Q: What does PBEsol+D3 give for BaSrCa₂S₈ (space group P422, no. 89)?
A: The average electron effective mass is 0.54 m₀.

Task: estimate the TPSS result for arsenic dioxide (space group C2/m, no. 12).
Answer: average electron effective mass 0.82 m₀

Q: What does r²SCAN+D3(BJ) give for niobium pentafluoride (space group P4/n, no. 85) (at 6 GPa)?
A: The average electron effective mass is 2.38 m₀.

Q: What does DFT (LDA) give for C₉H₃Br₂NO₂S (space group C2/c, no. 15)?
A: The average electron effective mass is 5.99 m₀.

Task: estimate the r²SCAN+D3(BJ) result for C₄H₈N₂O₂Se (space group P1̄, no. 2) (remark: doubtful: the cell may not be fully relaxed).
Answer: average electron effective mass 3.65 m₀

Q: What does DFT (r2SCAN) give for NaInS₂ (space group I4̄2d, no. 122)?
A: The average electron effective mass is 0.30 m₀.

Task: estimate the HSE12 result for fcc Rn.
Answer: average electron effective mass 0.32 m₀

Task: estimate the hybrid DFT (HSE06) result for CsAlAsH (space group P3m1, no. 156) (+0.8% biaxial strain in the (0001) plane).
Answer: average electron effective mass 0.19 m₀